First-principles data

r2SCAN+U+rVV10 predicts that LiV2F10·2H2O in P1 has an electron effective mass parallel to the layers of 49 m_0, a me* (DOS) of 23 m_0, an effective conduction band density of states (300 K) of 2.7e+21 cm^-3, a CB1–CB2 separation within the CBM spin channel of 0.03 eV, a ΔE from CBM to opposite-spin CBM of 0.00 eV and a hole effective mass mh* of 9.5 m_0.
r2SCAN+U+rVV10 gives CrCo5O12 in P-1 an electron effective mass parallel to the layers of 12 m_0, a me* (DOS) of 18 m_0, an effective conduction band density of states (300 K) of 1.8e+21 cm^-3, a CB1–CB2 separation within the CBM spin channel of 0.24 eV, a hole effective mass mh* of 3.6 m_0 and an in-plane effective mass of holes of 2.4 m_0.
r2SCAN+rVV10 predicts that CuC4NH3I in P-1 has an electron effective mass parallel to the layers of 4.4 m_0, a me* (DOS) of 6.0 m_0, an effective conduction band density of states (300 K) of 3.7e+20 cm^-3, a CB1–CB2 separation of 0.95 eV, a hole effective mass mh* of 2.8 m_0 and an in-plane effective mass of holes of 3.6 m_0.
r2SCAN+U+rVV10 gives Mo3SeCl7 in Cm an electron effective mass parallel to the layers of 11 m_0, a me* (DOS) of 8.4 m_0, an effective conduction band density of states (300 K) of 6.1e+20 cm^-3, a CB1–CB2 separation within the CBM spin channel of 0.00 eV, a hole effective mass mh* of 32 m_0 and an in-plane effective mass of holes of 28 m_0.
DFT-r2SCAN gives AgSbS2 in Pnma an electron effective mass parallel to the layers of 0.31 m_0, a me* (DOS) of 1.1 m_0, an effective conduction band density of states (300 K) of 2.9e+19 cm^-3, a CB1–CB2 separation of 0.00 eV, a hole effective mass mh* of 1.9 m_0 and an in-plane effective mass of holes of 2.7 m_0.
r2SCAN+rVV10 gives PuP2O6F2 in C2/m an electron effective mass parallel to the layers of 11 m_0, a me* (DOS) of 9.1 m_0, an effective conduction band density of states (300 K) of 6.9e+20 cm^-3, a CB1–CB2 separation within the CBM spin channel of 0.25 eV, a ΔE from CBM to opposite-spin CBM of 0.97 eV and a hole effective mass mh* of 2.2 m_0.
r2SCAN+rVV10 predicts that MnSb4S7 in C2/m has an electron effective mass parallel to the layers of 0.17 m_0, a me* (DOS) of 0.32 m_0, an effective conduction band density of states (300 K) of 4.4e+18 cm^-3, a CB1–CB2 separation within the CBM spin channel of 0.29 eV, a hole effective mass mh* of 1.1 m_0 and an in-plane effective mass of holes of 1.1 m_0.
r2SCAN+rVV10 predicts that C4H12Cu3N20 in P-1 has an electron effective mass parallel to the layers of 8.8 m_0, a me* (DOS) of 5.6 m_0, an effective conduction band density of states (300 K) of 3.3e+20 cm^-3, a CB1–CB2 separation within the CBM spin channel of 0.00 eV, a ΔE from CBM to opposite-spin CBM of 2.48 eV and a hole effective mass mh* of 7.4 m_0.
r2SCAN+rVV10 predicts that C16H10AgF6N4O2Sb in P-1 has an electron effective mass parallel to the layers of 3.6 m_0, a me* (DOS) of 7.9 m_0, an effective conduction band density of states (300 K) of 5.5e+20 cm^-3, a CB1–CB2 separation of 0.00 eV, an effective hole mass for density of states calculations of 15 m_0 and a VB effective density of states at room temperature of 1.4e+21 cm^-3.
r2SCAN+rVV10 gives Tc2KO2F9 in P2/c an electron effective mass parallel to the layers of 16 m_0, a me* (DOS) of 7.7 m_0, an effective conduction band density of states (300 K) of 5.4e+20 cm^-3, a CB1–CB2 separation within the CBM spin channel of 0.00 eV, a ΔE from CBM to opposite-spin CBM of 0.25 eV and a hole effective mass mh* of 15 m_0.
r2SCAN+U+rVV10 gives Mn2F7 in C2/c an electron effective mass parallel to the layers of 0.62 m_0, a me* (DOS) of 7.3 m_0, an effective conduction band density of states (300 K) of 4.9e+20 cm^-3, a CB1–CB2 separation within the CBM spin channel of 0.48 eV, a hole effective mass mh* of 1.2 m_0 and an in-plane effective mass of holes of 0.78 m_0.
r2SCAN+rVV10 gives GaSe (gallium monoselenide) in C2/m an electron effective mass parallel to the layers of 0.21 m_0, a me* (DOS) of 0.25 m_0, an effective conduction band density of states (300 K) of 3.1e+18 cm^-3, a CB1–CB2 separation of 0.42 eV, a hole effective mass mh* of 0.81 m_0 and an in-plane effective mass of holes of 1.5 m_0. Experimentally, GaSe (phase not stated) has a hole mass of 0.5 m_e (density-of-states, approximate value, p-type, Hall constant).
r2SCAN+rVV10 gives ThI2Br2 in C2/m an electron effective mass parallel to the layers of 6.5 m_0, a me* (DOS) of 5.2 m_0, an effective conduction band density of states (300 K) of 3e+20 cm^-3, a CB1–CB2 separation of 0.07 eV, a hole effective mass mh* of 1.4 m_0 and an in-plane effective mass of holes of 1.0 m_0.
r2SCAN+rVV10 gives TaSe2 (tantalum(IV) selenide) in Fmm2 an electron effective mass parallel to the layers of 1.4 m_0, a me* (DOS) of 2.7 m_0, an effective conduction band density of states (300 K) of 1.1e+20 cm^-3, a CB1–CB2 separation within the CBM spin channel of 0.24 eV, a hole effective mass mh* of 1.4 m_0 and an in-plane effective mass of holes of 1.1 m_0.
r2SCAN+rVV10 predicts that HfTe2S6 in C2/m has an electron effective mass parallel to the layers of 0.29 m_0, a me* (DOS) of 1.0 m_0, an effective conduction band density of states (300 K) of 2.6e+19 cm^-3, a CB1–CB2 separation of 0.21 eV, a hole effective mass mh* of 0.48 m_0 and an in-plane effective mass of holes of 0.34 m_0.
r2SCAN+rVV10 gives ZrGe2F8 in C2/m an electron effective mass parallel to the layers of 3.0 m_0, a me* (DOS) of 7.2 m_0, an effective conduction band density of states (300 K) of 4.9e+20 cm^-3, a CB1–CB2 separation of 0.08 eV, a hole effective mass mh* of 2.4 m_0 and an in-plane effective mass of holes of 2.5 m_0.
r2SCAN+rVV10 predicts that AuSnF6 in P-1 has an electron effective mass parallel to the layers of 31 m_0, a me* (DOS) of 22 m_0, an effective conduction band density of states (300 K) of 2.7e+21 cm^-3, a CB1–CB2 separation within the CBM spin channel of 0.99 eV, a hole effective mass mh* of 14 m_0 and an in-plane effective mass of holes of 10 m_0.
r2SCAN+rVV10 predicts that UInBr6 in C2/m has an electron effective mass parallel to the layers of 3.5 m_0, a me* (DOS) of 7.3 m_0, an effective conduction band density of states (300 K) of 4.9e+20 cm^-3, a CB1–CB2 separation within the CBM spin channel of 0.03 eV, a hole effective mass mh* of 1.5 m_0 and an in-plane effective mass of holes of 1.0 m_0.
r2SCAN+rVV10 gives TiHf2S6 in C2/m an electron effective mass parallel to the layers of 0.67 m_0, a me* (DOS) of 2.3 m_0, an effective conduction band density of states (300 K) of 8.6e+19 cm^-3, a CB1–CB2 separation of 0.43 eV, a hole effective mass mh* of 0.72 m_0 and an in-plane effective mass of holes of 2.3 m_0.
r2SCAN+rVV10 gives In2Se5 in C2/m an electron effective mass parallel to the layers of 0.20 m_0, a me* (DOS) of 0.40 m_0, an effective conduction band density of states (300 K) of 6.4e+18 cm^-3, a CB1–CB2 separation of 0.79 eV, a hole effective mass mh* of 1.2 m_0 and an in-plane effective mass of holes of 0.94 m_0.
r2SCAN+rVV10 predicts that PaCu2Li2Te4 in C2/m has an electron effective mass parallel to the layers of 4.1 m_0, a me* (DOS) of 6.5 m_0, an effective conduction band density of states (300 K) of 4.2e+20 cm^-3, a CB1–CB2 separation within the CBM spin channel of 0.02 eV, a hole effective mass mh* of 0.73 m_0 and an in-plane effective mass of holes of 0.71 m_0.
r2SCAN+rVV10 predicts that PdBrCl3 in P1 has an electron effective mass parallel to the layers of 6.1 m_0, a me* (DOS) of 8.5 m_0, an effective conduction band density of states (300 K) of 6.3e+20 cm^-3, a CB1–CB2 separation of 0.25 eV, a hole effective mass mh* of 4.5 m_0 and an in-plane effective mass of holes of 4.3 m_0.
r2SCAN+rVV10 gives BiIBr4 in C2/c an electron effective mass parallel to the layers of 0.95 m_0, a me* (DOS) of 3.0 m_0, an effective conduction band density of states (300 K) of 1.3e+20 cm^-3, a CB1–CB2 separation of 0.00 eV, a hole effective mass mh* of 1.7 m_0 and an in-plane effective mass of holes of 2.2 m_0.
r2SCAN+rVV10 gives ZnSbO2Br in P2_1/m an electron effective mass parallel to the layers of 1.2 m_0, a me* (DOS) of 1.1 m_0, an effective conduction band density of states (300 K) of 2.9e+19 cm^-3, a CB1–CB2 separation of 0.80 eV, a hole effective mass mh* of 1.2 m_0 and an in-plane effective mass of holes of 1.9 m_0.
r2SCAN+rVV10 gives AlBi2S4I in C2/m an electron effective mass parallel to the layers of 0.39 m_0, a me* (DOS) of 1.4 m_0, an effective conduction band density of states (300 K) of 4.2e+19 cm^-3, a CB1–CB2 separation of 0.26 eV, a hole effective mass mh* of 1.2 m_0 and an in-plane effective mass of holes of 0.80 m_0.
r2SCAN+rVV10 predicts that Sb4O5Cl2 in P2_1/c has an electron effective mass parallel to the layers of 1.4 m_0, a me* (DOS) of 2.3 m_0, an effective conduction band density of states (300 K) of 8.8e+19 cm^-3, a CB1–CB2 separation of 0.00 eV, a hole effective mass mh* of 0.61 m_0 and an in-plane effective mass of holes of 0.68 m_0.
r2SCAN+rVV10 gives GaSe2 in Pm an electron effective mass parallel to the layers of 0.24 m_0, a me* (DOS) of 0.48 m_0, an effective conduction band density of states (300 K) of 8.2e+18 cm^-3, a CB1–CB2 separation of 0.63 eV, a hole effective mass mh* of 0.64 m_0 and an in-plane effective mass of holes of 0.47 m_0.
r2SCAN+rVV10 predicts that Sb2OSe2 in C2/m has an electron effective mass parallel to the layers of 2.5 m_0, a me* (DOS) of 1.2 m_0, an effective conduction band density of states (300 K) of 3.3e+19 cm^-3, a CB1–CB2 separation of 0.54 eV, a hole effective mass mh* of 1.2 m_0 and an in-plane effective mass of holes of 1.0 m_0.
r2SCAN+rVV10 gives HfTeSe4 in C2/m an electron effective mass parallel to the layers of 0.15 m_0, a me* (DOS) of 0.24 m_0, an effective conduction band density of states (300 K) of 3e+18 cm^-3, a CB1–CB2 separation of 0.31 eV, a hole effective mass mh* of 0.23 m_0 and an in-plane effective mass of holes of 0.18 m_0.
r2SCAN+rVV10 gives Al2Si4O10(O2) in P-1 an electron effective mass parallel to the layers of 9.6 m_0, a me* (DOS) of 6.5 m_0, an effective conduction band density of states (300 K) of 4.2e+20 cm^-3, a CB1–CB2 separation of 1.65 eV, an effective hole mass for density of states calculations of 34 m_0 and a VB effective density of states at room temperature of 5.1e+21 cm^-3.
r2SCAN+rVV10 predicts that C22H24Eu2O16 in P-1 has an electron effective mass parallel to the layers of 36 m_0, a me* (DOS) of 9.0 m_0, an effective conduction band density of states (300 K) of 6.8e+20 cm^-3, a CB1–CB2 separation within the CBM spin channel of 0.00 eV, a ΔE from CBM to opposite-spin CBM of 3.28 eV and a hole effective mass mh* of 17 m_0.
r2SCAN+rVV10 predicts that NbTlH2Cl8 in P-1 has an electron effective mass parallel to the layers of 2.4 m_0, a me* (DOS) of 4.4 m_0, an effective conduction band density of states (300 K) of 2.3e+20 cm^-3, a CB1–CB2 separation of 0.01 eV, a hole effective mass mh* of 2.6 m_0 and an in-plane effective mass of holes of 1.9 m_0.